DFT results

When a neutral vacant tellurium site (Va_Te) in hexagonal CuSbSr₃Te₂ (P6₃/mmc) (μ_Te at the Te-rich limit) is calculated with r2SCAN+rVV10, the E_form is 4.5 eV. When a neutral Ca vacancy in Ca4Rh7As6 (Im-3m) (Ca-rich) is calculated with r²SCAN, the E_form is 3.3 eV. We ran r²SCAN on a neutral O vacancy in Dy3Al5O12 (Ia-3d) (O-rich) and found that its E_form is 7.0 eV. When a neutral vacant oxygen site (Va_O) in tetragonal strontium molybdate (μ_O at the O-rich limit) is calculated with r²SCAN, the E_form is 5.4 eV. We ran r2SCAN+rVV10 on a neutral vacant tellurium site (Va_Te) in orthorhombic Ba₂CdTe₃ (barium cadmium telluride) (Pnma) (μ_Te at the Te-rich limit) and found that its E_form is 2.6 eV. We ran r²SCAN on a neutral vacant silver site (Va_Ag) in orthorhombic Ag₂Hg₂Mg₂NaS₁₀Tl₃ (C222) (μ_Ag at the Ag-rich limit) and found that its E_form is 1.5 eV. We ran r²SCAN on a neutral Al vacancy in W2AlB2 (P4/mbm) (Al-rich) and found that its E_form is 2.5 eV. When a neutral S vacancy in Li2Mo3S4 (P-1) (S-rich) is calculated with r²SCAN, the E_form is 3.7 eV. When a neutral vacant sulfur site (Va_S) in rhombohedral SrPbS₂ (strontium lead sulfide) (R3̄m) (μ_S at the S-rich limit) is calculated with r2SCAN+rVV10, the E_form is 3.6 eV. When a neutral Se vacancy in PdPtSe2 (P42/m) (Se-rich) is calculated with r²SCAN, the E_form is 3.5 eV. When a neutral vacant oxygen site (Va_O) in rhombohedral SrLa₃Al₄O₁₂ (strontium lanthanum aluminum oxide) (R3̄m) (μ_O at the O-rich limit) is calculated with r²SCAN, the E_form is 0.3 eV. When a neutral vacant nitrogen site (Va_N) in tetragonal Ti₂₅Mo₅N₂₉ (titanium molybdenum nitride) (P4) (μ_N at the N-rich limit) is calculated with r²SCAN, the E_form is 1.6 eV. We ran r²SCAN on a neutral vacant bismuth site (Va_Bi) in tetragonal intermetallic Ca₅Ag₂Bi (I4/mcm) (μ_Bi at the Bi-rich limit) and found that its E_form is 3.0 eV. We ran r²SCAN on a neutral vacant nitrogen site (Va_N) in monoclinic Mg₄Ti₁₅ReN₂₀ (magnesium titanium rhenium nitride) (P2/m) (μ_N at the N-rich limit) and found that its E_form is 0.2 eV. When a neutral vacant germanium site (Va_Ge) in cubic Be₁₀Ge₃Te₁₆ (P4̄3n) (μ_Ge at the Ge-rich limit) is calculated with r2SCAN+rVV10, the E_form is 2.5 eV. We ran r²SCAN on a neutral vacant platinum site (Va_Pt) in tetragonal intermetallic Pt₃Ga₅ (I4/m) (μ_Pt at the Pt-rich limit) and found that its E_form is 0.0 eV. We ran r2SCAN+rVV10 on a neutral vacant silver site (Va_Ag) in monoclinic Na₄AgCl₆ (sodium silver chloride) (Cc) (μ_Ag at the Ag-rich limit) and found that its E_form is 2.6 eV. When a neutral vacant copper site (Va_Cu) in orthorhombic Cs₃Cu₆I₁₃O₄Y₄ (Pmma) (μ_Cu at the Cu-rich limit) is calculated with GGA-PBEsol, the E_form is -0.1 eV. We ran r²SCAN on a neutral V vacancy in KTl3Cr2V2F12 (P-4m2) (V-rich) and found that its E_form is 0.6 eV. When a neutral Zn vacancy in ZnO (F-43m) (Zn-rich) is calculated with r2SCAN+rVV10, the E_form is 6.2 eV. We ran r²SCAN on a neutral Se vacancy in Li4Cd2P2Se (P-3m1) (Se-rich) and found that its E_form is 5.0 eV. When a neutral Mo vacancy in MnMoTeO6 (P21212) (Mo-rich) is calculated with r2SCAN+U+rVV10, the E_form is 7.8 eV. We ran r²SCAN on a neutral Mn vacancy in MnNiAl2 (P4/mmm) (Mn-rich) and found that its E_form is 1.3 eV. We ran r²SCAN on a neutral vacant tellurium site (Va_Te) in triclinic Na₂Mo₃Te₄ (sodium molybdenum telluride) (P1̄) (μ_Te at the Te-rich limit) and found that its E_form is 2.5 eV.